Calculated properties

Within TASK, BeHgS2 (beryllium mercury sulfide) [I-42d] is found to have an electron effective mass of 0.31 electron masses.

AlGeP [P3m1] was studied in HSE06 hybrid DFT, where its electron effective mass equals 0.34 electron masses.

Within AK13, ScIn2CrO6 (scandium indium chromium oxide) [R3] is found to have an electron effective mass of 1.33 electron masses.

Within DFT (PBEsol), AlGaSSe2 [Cc] (remark: doubtful: it relaxed to a cell whose proportions differ from the given one's by over 8%) is found to have an electron effective mass of 0.19 electron masses.

Bi4Sb2S2Te7 [P1] was studied in r2SCAN+D3(BJ), where its electron effective mass equals 0.15 electron masses.

Cs4Co2SeS3F2 [Cm] was studied in HSE06 hybrid DFT (remark: doubtful), where its electron effective mass equals 1.01 electron masses.

intermetallic CsSrBi [P4/nmm] was studied in SCAN+rVV10, where its electron effective mass equals 0.18 electron masses.

A sheet of CoI3 (cobalt iodide) [R-3] (1 monolayer) was studied in r2SCAN+rVV10 (remark: doubtful), where its electron effective mass equals 7.11 electron masses.

Within rev-vdW-DF2, CaMgP2Te6 [R3] is found to have an electron effective mass of 0.80 electron masses.

A sheet of AlOCl [Pca21] (2 layers) was studied in HSE06+D3, where its electron effective mass equals 0.47 electron masses.

Within r2SCAN meta-GGA, LaGa3Al4O12 (lanthanum gallium aluminum oxide) [Cm] is found to have an electron effective mass of 0.40 electron masses.

Within r2SCAN meta-GGA, Cu4InGaAl2S8 [Amm2] is found to have an electron effective mass of 0.22 electron masses.